## L11 PtCu [R-3m], r2SCAN structure
LAK + Boltzmann transport with a constant mean free path results
remark: not checked against measurements
transverse ordinary magnetoresistance Δρ/ρ_0 (three-axis mean, B × mean free path = 100 T·nm): 0.60 %
transverse ordinary magnetoresistance Δρ/ρ_0 (three-axis mean, B × mean free path = 1000 T·nm): 19 %
longitudinal orbital MR ratio [ρ(B) − ρ(0)]/ρ(0) at Bℓ = 100 T nm, three-axis mean: 0.085 %
longitudinal orbital MR ratio [ρ(B) − ρ(0)]/ρ(0) at Bℓ = 1000 T nm, three-axis mean: 3.1 %

## AuSn2 [Pbca], r2SCAN structure, axes a < b < c
HSE06 + Boltzmann transport with a constant mean free path results
remark: not checked against measurements
transverse ordinary magnetoresistance Δρ/ρ_0 (three-axis mean, B × mean free path = 100 T·nm): 7.0 %
transverse ordinary magnetoresistance Δρ/ρ_0 (three-axis mean, B × mean free path = 1000 T·nm): 130 %
longitudinal orbital MR ratio [ρ(B) − ρ(0)]/ρ(0) at Bℓ = 100 T nm, three-axis mean: 3.0 %
longitudinal orbital MR ratio [ρ(B) − ρ(0)]/ρ(0) at Bℓ = 1000 T nm, three-axis mean: 35 %

## CsCl-type AlNi, geometry optimized at the r²SCAN level
HSE06 + Boltzmann transport with a constant mean free path results
remark: not checked against measurements
transverse ordinary magnetoresistance Δρ/ρ_0 (three-axis mean, B × mean free path = 100 T·nm): 0.45 %
transverse ordinary magnetoresistance Δρ/ρ_0 (three-axis mean, B × mean free path = 1000 T·nm): 12 %
longitudinal orbital MR ratio [ρ(B) − ρ(0)]/ρ(0) at Bℓ = 100 T nm, three-axis mean: 0.11 %
longitudinal orbital MR ratio [ρ(B) − ρ(0)]/ρ(0) at Bℓ = 1000 T nm, three-axis mean: 5.0 %

## hexagonal Ni₆MgSi₆ [P6/mmm], geometry optimized at the r²SCAN level
HSE06 + Boltzmann transport with a constant mean free path results
remark: not checked against measurements
transverse ordinary magnetoresistance Δρ/ρ_0 (three-axis mean, B × mean free path = 100 T·nm): 2.0 %
transverse ordinary magnetoresistance Δρ/ρ_0 (three-axis mean, B × mean free path = 1000 T·nm): 49 %
longitudinal orbital MR ratio [ρ(B) − ρ(0)]/ρ(0) at Bℓ = 100 T nm, three-axis mean: 1.1 %
longitudinal orbital MR ratio [ρ(B) − ρ(0)]/ρ(0) at Bℓ = 1000 T nm, three-axis mean: 19 %

## hexagonal Rh₂YSi [P6₃/mmc], geometry optimized at the r²SCAN level
HSE06 + Boltzmann transport with a constant mean free path results
remark: not checked against measurements
transverse ordinary magnetoresistance Δρ/ρ_0 (three-axis mean, B × mean free path = 100 T·nm): 4.2 %
transverse ordinary magnetoresistance Δρ/ρ_0 (three-axis mean, B × mean free path = 1000 T·nm): 80 %
longitudinal orbital MR ratio [ρ(B) − ρ(0)]/ρ(0) at Bℓ = 100 T nm, three-axis mean: 2.1 %
longitudinal orbital MR ratio [ρ(B) − ρ(0)]/ρ(0) at Bℓ = 1000 T nm, three-axis mean: 22 %

## Li2RhGa [F-43m], r2SCAN structure
r2SCAN + SOC + Boltzmann transport with a constant mean free path results
remark: not checked against measurements
transverse ordinary magnetoresistance Δρ/ρ_0 (three-axis mean, B × mean free path = 100 T·nm): 0.56 %
transverse ordinary magnetoresistance Δρ/ρ_0 (three-axis mean, B × mean free path = 1000 T·nm): 20 %
longitudinal orbital MR ratio [ρ(B) − ρ(0)]/ρ(0) at Bℓ = 100 T nm, three-axis mean: 0.20 %
longitudinal orbital MR ratio [ρ(B) − ρ(0)]/ρ(0) at Bℓ = 1000 T nm, three-axis mean: 5.3 %

## Ca2In [Pnma], r2SCAN structure, axes b < a < c
HSE06 + Boltzmann transport with a constant mean free path results
remark: not checked against measurements
transverse ordinary magnetoresistance Δρ/ρ_0 (three-axis mean, B × mean free path = 100 T·nm): 3.5 %
transverse ordinary magnetoresistance Δρ/ρ_0 (three-axis mean, B × mean free path = 1000 T·nm): 96 %
longitudinal orbital MR ratio [ρ(B) − ρ(0)]/ρ(0) at Bℓ = 100 T nm, three-axis mean: 1.7 %
longitudinal orbital MR ratio [ρ(B) − ρ(0)]/ρ(0) at Bℓ = 1000 T nm, three-axis mean: 28 %

## CaPd2Ge2 [I4/mmm], r2SCAN structure
PBEsol + Boltzmann transport with a constant mean free path results
remark: not checked against measurements
transverse ordinary magnetoresistance Δρ/ρ_0 (three-axis mean, B × mean free path = 100 T·nm): 1.2 %
transverse ordinary magnetoresistance Δρ/ρ_0 (three-axis mean, B × mean free path = 1000 T·nm): 35 %
longitudinal orbital MR ratio [ρ(B) − ρ(0)]/ρ(0) at Bℓ = 100 T nm, three-axis mean: 0.69 %
longitudinal orbital MR ratio [ρ(B) − ρ(0)]/ρ(0) at Bℓ = 1000 T nm, three-axis mean: 18 %

## CdCu₂ Laves phase [P6₃/mmc], geometry optimized at the r²SCAN level
HSE06 + Boltzmann transport with a constant mean free path results
remark: not checked against measurements
transverse ordinary magnetoresistance Δρ/ρ_0 (three-axis mean, B × mean free path = 100 T·nm): 5.0 %
transverse ordinary magnetoresistance Δρ/ρ_0 (three-axis mean, B × mean free path = 1000 T·nm): 80 %
longitudinal orbital MR ratio [ρ(B) − ρ(0)]/ρ(0) at Bℓ = 100 T nm, three-axis mean: 2.8 %
longitudinal orbital MR ratio [ρ(B) − ρ(0)]/ρ(0) at Bℓ = 1000 T nm, three-axis mean: 36 %

## orthorhombic Ir₄MgBa₂Ge₄ [Cmcm], r2SCAN-relaxed structure, b < a < c
LAK + Boltzmann transport with a constant mean free path results
remark: not checked against measurements
transverse ordinary magnetoresistance Δρ/ρ_0 (three-axis mean, B × mean free path = 100 T·nm): 3.5 %
transverse ordinary magnetoresistance Δρ/ρ_0 (three-axis mean, B × mean free path = 1000 T·nm): 95 %
longitudinal orbital MR ratio [ρ(B) − ρ(0)]/ρ(0) at Bℓ = 100 T nm, three-axis mean: 2.2 %
longitudinal orbital MR ratio [ρ(B) − ρ(0)]/ρ(0) at Bℓ = 1000 T nm, three-axis mean: 39 %

## hexagonal Pb₃Ca₅ [P6₃/mcm], geometry optimized at the r²SCAN level
r2SCAN + Boltzmann transport with a constant mean free path results
remark: not checked against measurements
transverse ordinary magnetoresistance Δρ/ρ_0 (three-axis mean, B × mean free path = 100 T·nm): 2.7 %
transverse ordinary magnetoresistance Δρ/ρ_0 (three-axis mean, B × mean free path = 1000 T·nm): 57 %
longitudinal orbital MR ratio [ρ(B) − ρ(0)]/ρ(0) at Bℓ = 100 T nm, three-axis mean: 1.1 %
longitudinal orbital MR ratio [ρ(B) − ρ(0)]/ρ(0) at Bℓ = 1000 T nm, three-axis mean: 12 %

## orthorhombic V₂P [Pnma], r2SCAN-relaxed structure, b < a < c
HSE06 + Boltzmann transport with a constant mean free path results
remark: not checked against measurements
transverse ordinary magnetoresistance Δρ/ρ_0 (three-axis mean, B × mean free path = 100 T·nm): 2.4 %
transverse ordinary magnetoresistance Δρ/ρ_0 (three-axis mean, B × mean free path = 1000 T·nm): 46 %
longitudinal orbital MR ratio [ρ(B) − ρ(0)]/ρ(0) at Bℓ = 100 T nm, three-axis mean: 1.3 %
longitudinal orbital MR ratio [ρ(B) − ρ(0)]/ρ(0) at Bℓ = 1000 T nm, three-axis mean: 23 %

## anti-CdI2-type Ti₂O, geometry optimized at the r²SCAN level
PBEsol + Boltzmann transport with a constant mean free path results
remark: not checked against measurements
transverse ordinary magnetoresistance Δρ/ρ_0 (three-axis mean, B × mean free path = 100 T·nm): 0.74 %
transverse ordinary magnetoresistance Δρ/ρ_0 (three-axis mean, B × mean free path = 1000 T·nm): 23 %
longitudinal orbital MR ratio [ρ(B) − ρ(0)]/ρ(0) at Bℓ = 100 T nm, three-axis mean: 0.46 %
longitudinal orbital MR ratio [ρ(B) − ρ(0)]/ρ(0) at Bℓ = 1000 T nm, three-axis mean: 12 %

## D019 ZrNi3 [P63/mmc], r2SCAN structure
PBEsol + Boltzmann transport with a constant mean free path results
remark: not checked against measurements
transverse ordinary magnetoresistance Δρ/ρ_0 (three-axis mean, B × mean free path = 100 T·nm): 1.6 %
transverse ordinary magnetoresistance Δρ/ρ_0 (three-axis mean, B × mean free path = 1000 T·nm): 50 %
longitudinal orbital MR ratio [ρ(B) − ρ(0)]/ρ(0) at Bℓ = 100 T nm, three-axis mean: 0.59 %
longitudinal orbital MR ratio [ρ(B) − ρ(0)]/ρ(0) at Bℓ = 1000 T nm, three-axis mean: 13 %

## InMo6S8 [R-3], r2SCAN structure
r2SCAN + SOC + Boltzmann transport with a constant mean free path results
remark: not checked against measurements
transverse ordinary magnetoresistance Δρ/ρ_0 (three-axis mean, B × mean free path = 100 T·nm): 1.2 %
transverse ordinary magnetoresistance Δρ/ρ_0 (three-axis mean, B × mean free path = 1000 T·nm): 44 %
longitudinal orbital MR ratio [ρ(B) − ρ(0)]/ρ(0) at Bℓ = 100 T nm, three-axis mean: 0.71 %
longitudinal orbital MR ratio [ρ(B) − ρ(0)]/ρ(0) at Bℓ = 1000 T nm, three-axis mean: 17 %

## Ru2B3 [P63/mmc], r2SCAN structure
PBEsol + Boltzmann transport with a constant mean free path results
remark: not checked against measurements
transverse ordinary magnetoresistance Δρ/ρ_0 (three-axis mean, B × mean free path = 100 T·nm): 0.29 %
transverse ordinary magnetoresistance Δρ/ρ_0 (three-axis mean, B × mean free path = 1000 T·nm): 14 %
longitudinal orbital MR ratio [ρ(B) − ρ(0)]/ρ(0) at Bℓ = 100 T nm, three-axis mean: 0.028 %
longitudinal orbital MR ratio [ρ(B) − ρ(0)]/ρ(0) at Bℓ = 1000 T nm, three-axis mean: 1.1 %

## β-Pt₃Nb, r2SCAN-relaxed structure, a < b < c
LAK + Boltzmann transport with a constant mean free path results
remark: not checked against measurements
transverse ordinary magnetoresistance Δρ/ρ_0 (three-axis mean, B × mean free path = 100 T·nm): 1.6 %
transverse ordinary magnetoresistance Δρ/ρ_0 (three-axis mean, B × mean free path = 1000 T·nm): 53 %
longitudinal orbital MR ratio [ρ(B) − ρ(0)]/ρ(0) at Bℓ = 100 T nm, three-axis mean: 0.70 %
longitudinal orbital MR ratio [ρ(B) − ρ(0)]/ρ(0) at Bℓ = 1000 T nm, three-axis mean: 17 %

## YMgAl [P-62m], r2SCAN structure
HSE06 + Boltzmann transport with a constant mean free path results
remark: not checked against measurements
transverse ordinary magnetoresistance Δρ/ρ_0 (three-axis mean, B × mean free path = 100 T·nm): 1.7 %
transverse ordinary magnetoresistance Δρ/ρ_0 (three-axis mean, B × mean free path = 1000 T·nm): 89 %
longitudinal orbital MR ratio [ρ(B) − ρ(0)]/ρ(0) at Bℓ = 100 T nm, three-axis mean: 0.45 %
longitudinal orbital MR ratio [ρ(B) − ρ(0)]/ρ(0) at Bℓ = 1000 T nm, three-axis mean: 11 %

## tetragonal IrSrGe₃ [I4mm], geometry optimized at the r²SCAN level
r2SCAN + SOC + Boltzmann transport with a constant mean free path results
remark: not checked against measurements
transverse ordinary magnetoresistance Δρ/ρ_0 (three-axis mean, B × mean free path = 100 T·nm): 0.82 %
transverse ordinary magnetoresistance Δρ/ρ_0 (three-axis mean, B × mean free path = 1000 T·nm): 29 %
longitudinal orbital MR ratio [ρ(B) − ρ(0)]/ρ(0) at Bℓ = 100 T nm, three-axis mean: 0.32 %
longitudinal orbital MR ratio [ρ(B) − ρ(0)]/ρ(0) at Bℓ = 1000 T nm, three-axis mean: 11 %

## orthorhombic Ni₂SrP₄ [Fddd], r2SCAN-relaxed structure, a < b < c
PBEsol + Boltzmann transport with a constant mean free path results
remark: not checked against measurements
transverse ordinary magnetoresistance Δρ/ρ_0 (three-axis mean, B × mean free path = 100 T·nm): 2.1 %
transverse ordinary magnetoresistance Δρ/ρ_0 (three-axis mean, B × mean free path = 1000 T·nm): 57 %
longitudinal orbital MR ratio [ρ(B) − ρ(0)]/ρ(0) at Bℓ = 100 T nm, three-axis mean: 0.73 %
longitudinal orbital MR ratio [ρ(B) − ρ(0)]/ρ(0) at Bℓ = 1000 T nm, three-axis mean: 17 %

## cubic Pd₃Li₂B [P4₃32], geometry optimized at the r²SCAN level
HSE06 + Boltzmann transport with a constant mean free path results
remark: not checked against measurements
transverse ordinary magnetoresistance Δρ/ρ_0 (three-axis mean, B × mean free path = 100 T·nm): 3.1 %
transverse ordinary magnetoresistance Δρ/ρ_0 (three-axis mean, B × mean free path = 1000 T·nm): 100 %
longitudinal orbital MR ratio [ρ(B) − ρ(0)]/ρ(0) at Bℓ = 100 T nm, three-axis mean: 1.2 %
longitudinal orbital MR ratio [ρ(B) − ρ(0)]/ρ(0) at Bℓ = 1000 T nm, three-axis mean: 16 %

## La3Ga4Cl [I4/mcm], r2SCAN structure
r2SCAN + SOC + Boltzmann transport with a constant mean free path results
remark: not checked against measurements
transverse ordinary magnetoresistance Δρ/ρ_0 (three-axis mean, B × mean free path = 100 T·nm): 3.0 %
transverse ordinary magnetoresistance Δρ/ρ_0 (three-axis mean, B × mean free path = 1000 T·nm): 88 %
longitudinal orbital MR ratio [ρ(B) − ρ(0)]/ρ(0) at Bℓ = 100 T nm, three-axis mean: 0.63 %
longitudinal orbital MR ratio [ρ(B) − ρ(0)]/ρ(0) at Bℓ = 1000 T nm, three-axis mean: 10 %

## hexagonal Sn₃Zr₅B [P6₃/mcm], geometry optimized at the r²SCAN level
HSE06 + Boltzmann transport with a constant mean free path results
remark: not checked against measurements
transverse ordinary magnetoresistance Δρ/ρ_0 (three-axis mean, B × mean free path = 100 T·nm): 4.1 %
transverse ordinary magnetoresistance Δρ/ρ_0 (three-axis mean, B × mean free path = 1000 T·nm): 67 %
longitudinal orbital MR ratio [ρ(B) − ρ(0)]/ρ(0) at Bℓ = 100 T nm, three-axis mean: 1.8 %
longitudinal orbital MR ratio [ρ(B) − ρ(0)]/ρ(0) at Bℓ = 1000 T nm, three-axis mean: 20 %

## Pd13Ga5 [C2/m], r2SCAN structure, axes b < c < a
r2SCAN + SOC + Boltzmann transport with a constant mean free path results
remark: not checked against measurements
transverse ordinary magnetoresistance Δρ/ρ_0 (three-axis mean, B × mean free path = 100 T·nm): 3.7 %
transverse ordinary magnetoresistance Δρ/ρ_0 (three-axis mean, B × mean free path = 1000 T·nm): 80 %
longitudinal orbital MR ratio [ρ(B) − ρ(0)]/ρ(0) at Bℓ = 100 T nm, three-axis mean: 1.8 %
longitudinal orbital MR ratio [ρ(B) − ρ(0)]/ρ(0) at Bℓ = 1000 T nm, three-axis mean: 31 %